DFT results

Within rev-vdW-DF2 with HSE06 band edges, Ir incorporated on the Bi sublattice in orthorhombic Ta₂Bi₂SrO₉ (Cmc2₁) (μ_i = μ_i(pure element) for every species) (remark: not checked against measurements) is found to have an E<sub>form</sub> (E<sub>F</sub> at midgap) of 3.83 eV and a thermodynamically stable charge state at E<sub>F</sub> = E<sub>VBM</sub> + E<sub>g</sub>/2 of 1 e. the gas-phase protolysis ZrF4 + CH3CH(CH3)OH → Zr(CH3CH(CH3)O)F3 + HF was studied in ωB97X-D3(BJ), where its ΔS<sub>rxn</sub> at 298 K and 1 bar equals -9.9 J/(mol K) and its vibrational zero-point term in Δ<sub>r</sub>H equals -7.2 kJ mol⁻¹.